1. AgCrF6 in P-1, no. 2: r2SCAN+U strongest IR peak position 543 cm-1, band strength A of the most intense infrared absorption 1101 km/mol per formula unit, volume-normalized sum of all IR mode intensities 30.97 km/mol per Å³, strongest IR peak intensity normalized to the sum of all IR intensities 34 %, highest zone-centre vibrational wavenumber excluding the longitudinal-optical (LO) shift 640 cm-1
2. MgCrF6 in R-3, no. 148: r2SCAN+U strongest IR peak position 598 cm-1, band strength A of the most intense infrared absorption 1380 km/mol per formula unit, volume-normalized sum of all IR mode intensities 33.80 km/mol per Å³, strongest IR peak intensity normalized to the sum of all IR intensities 43 %, highest zone-centre vibrational wavenumber excluding the longitudinal-optical (LO) shift 654 cm-1
3. α-Cu3V2O8 in P-1: r2SCAN+U strongest IR peak position 722 cm-1, band strength A of the most intense infrared absorption 3302 km/mol per formula unit, volume-normalized sum of all IR mode intensities 69.20 km/mol per Å³, strongest IR peak intensity normalized to the sum of all IR intensities 31 %, highest zone-centre vibrational wavenumber excluding the longitudinal-optical (LO) shift 916 cm-1
4. Ba6ZrO8 in Fm-3m, no. 225: r2SCAN (remark: with a line 92% as strong at 284 cm⁻¹) strongest IR peak position 143 cm-1
5. GaAl2Te3 in C2/m: r2SCAN+rVV10 strongest IR peak position 260 cm-1, band strength A of the most intense infrared absorption 341 km/mol per formula unit, volume-normalized sum of all IR mode intensities 5.25 km/mol per Å³, strongest IR peak intensity normalized to the sum of all IR intensities 35 %, highest zone-centre vibrational wavenumber excluding the longitudinal-optical (LO) shift 422 cm-1
6. AgCuZnGeTe4 in I-4: r2SCAN (remark: with a line 95% as strong at 211 cm⁻¹) strongest IR peak position 175 cm-1
7. Zn(OH)Cl in P63mc, no. 186: r2SCAN+D3 (remark: with a line 93% as strong at 755 cm⁻¹) strongest IR peak position 3682 cm-1
8. Cu2CoSiO5 in C2/m, no. 12: r2SCAN+U (remark: with a line 91% as strong at 882 cm⁻¹) strongest IR peak position 934 cm-1